Simulation summary

* Ag3TlSe2 in C2/m: r2SCAN mean bond length at the Tl site for 18-fold coordination 3.829 Å